Simulation summary

At the HISS+SOC level, Ag3RbTe2 [C2/m, no. 12] shows a computed band gap of 1.06 eV.

At the DFT-PBEsol level, VNb2TaN4 [P-6m2, no. 187] shows a bulk modulus of 343 GPa.

According to TM, In replacing Sc (In_Sc) (next to 3 C) in Sc8C3O [R-3m, no. 166] (1 in every 16 substituted) has a density of states within about 0.4 eV of the Fermi level of 0.665 states/eV per atom.

At the DFT-PBEsol level, Cd8SeTe7 [Pmm2, no. 25] shows a hole mass (harmonic mean over directions) of 0.132 m_e and a median energy of the optical transitions of 4.037 eV.

According to PBEsol+U, the (010) surface of V2NiO6 [Amm2, no. 38] (d_slab = 5.3 Å) has a largest spin moment on one atom of 1.664 μB.

At the TASK level, the (010) surface of YIrSi [Pnma] (4.2 Å film) shows a work function of 1.91 eV.

At the DFT (LDA) level, Os substituting for Fe in Nb2V3Fe [R-3m] (1 in 4) shows a density of states within about 0.4 eV of the Fermi level of 1.052 states/eV per atom.

According to PET-OMAD-S (machine-learned potential), SbTeSe [C2/m, no. 12] has a shear modulus (Hill average) of 12.77 GPa, a Young's modulus (Hill average) of 33.50 GPa, a Poisson's ratio (Hill average) of 0.312, a longitudinal speed of sound in a polycrystal of 2.698 km/s, a transverse speed of sound in a polycrystal of 1.410 km/s and an elastic Debye temperature of 154.1 K.

At the PET-MAD-S 1.6 (machine-learned potential) level, Al4Hg4Mg2CaSr [C2/m, no. 12] shows a transverse speed of sound in a polycrystal of 1.921 km/s and an elastic Debye temperature of 227.1 K.

According to WC, the (101) surface of Al2Ca3O6 [I4/mmm, no. 139] (d_slab = 7.2 Å) (remark: doubtful: it includes the strain energy of another functional's geometry) has a surface energy of 1.09 J/m².

At the DFT-HSE06 level, the (010) surface of ThLi2K2S4 [C2/m, no. 12] (d_slab = 8.2 Å) shows an ionization potential of 4.97 eV.

At the DFT-r2SCAN level, Al-site Bi in AlCNb2 MAX phase (1/8 substitution) shows a substitution energy of 1.66 eV.

At the DFT-HSE06 level, a neutral Pt vacancy in PtPd4Cu3 [Pmma] (32-atom cell) shows a density of states within about 0.4 eV of the Fermi level of 0.462 states/eV per atom.

At the SCAN level, CaB4 [Pnma, no. 62] (remark: doubtful: it includes the strain energy of another functional's geometry) shows an energy of formation of -0.36 eV per atom.

According to DFT-PBEsol, the (100) surface of Sc4GeS3 [I4/mmm, no. 139] (d_slab = 5.2 Å) (remark: doubtful) has a work function of 3.53 eV.

According to rVV10, CuCoF6 [C2/m, no. 12] has a density of states within about 0.4 eV of the Fermi level of 0.523 states/eV per atom, a spin polarisation near the Fermi level of -86.74 % and a largest spin moment on one atom of 0.809 μB.

According to vdW-DF3-opt1, neutral antisite Al on the Zn sublattice (Al_Zn) in AlZnLa [Pnma, no. 62] (24-site supercell) has a density of states within about 0.4 eV of the Fermi level of 0.615 states/eV per atom.

At the N12 level, InCuRa2O4 [P4/mmm, no. 123] shows a computed widest gap near the Fermi level of 1.203 eV and a computed gap between filled and empty levels of 1.203 eV.

According to DFT-r2SCAN, Rh replacing In (Rh_In) in chalcopyrite InCuSe2 (1 in every 8 substituted) has a substitution energy of 2.01 eV.

At the optB88-vdW level, Cl replacing C (Cl_C) (site 5 of 7) in Nb3TaTi3C7 [R3m, no. 160] (14.3% Cl-doped) shows a density of states within about 0.4 eV of the Fermi level of 0.390 states/eV per atom.

At the OFR2 level, a neutral La vacancy defect (v_La) in Co2LaBP [I4mm, no. 107] (25-atom supercell, elemental reference states) (remark: doubtful: it includes the strain energy of another functional's geometry) shows a defect formation energy of 3.54 eV.

According to HSEsol, the (101) surface of Ir4Sc5Mg [P4/mmm, no. 123] (d_slab = 12.3 Å) (remark: doubtful: it includes the strain energy of another functional's geometry) has a surface energy of 2.25 J/m².

According to DFT-HSE06, Na substituting for Pb (next to 6 Se) in Pb5Se2Te3 [C2/m] (1 in 15) (remark: doubtful: it includes the strain energy of another functional's geometry) has a substitution energy of -0.40 eV.

According to DFT-PBEsol, Ni4Rh5 [I4/mmm, no. 139] has a volume of 12.3 Å³ per atom.

At the DFT-PBEsol level, Y5P4Sb [R-3m, no. 166] shows a volume of 23.2 Å³ per atom.

According to DFT-PBEsol, AuCuNi5Ir [Immm, no. 71] has a lattice constant a of 5.103 Å, a lattice constant b of 5.236 Å, a lattice constant c of 7.111 Å, a density of 13.04 g/cm³, a mean distance to the nearest neighbour of 2.550 Å and a mean distance from Cu to its 12 nearest neighbours of 2.561 Å.

At the DFT-PBEsol level, the (110) surface of PdRuLa2 [Fm-3m, no. 225] (d_slab = 5.0 Å) shows a density of states within about 0.2 eV of the Fermi level of 0.744 states/eV per atom.

At the DFT-r2SCAN level, a neutral Pd vacancy defect (v_Pd) (site 1 of 5) in AgPd14Cr [P4/mmm, no. 123] (32-site supercell) (remark: doubtful) shows a net spin moment of the cell of 1.513 μB.

At the r2SCAN+rVV10 level, Si replacing As (Si_As) in FeZr6As2 [P31m, no. 157] (1 in every 6 substituted) shows a density of states within about 0.4 eV of the Fermi level of 0.884 states/eV per atom.

At the GW (G₀W₀@PBE) level, CoVSi [F-43m, no. 216] shows a computed band gap of 0.89 eV.

At the PET-OMat-S (machine-learned potential) level, a neutral Ta vacancy defect (v_Ta) in Co2RuTa [I4/mmm, no. 139] (32-atom supercell, elemental reference states) shows a defect formation energy of 3.84 eV.

According to DFT-r2SCAN, the (100) surface of MgMnPd6 [I4mm] (9.7 Å film) (remark: doubtful: it includes the strain energy of another functional's geometry) has a surface energy of 1.63 J/m².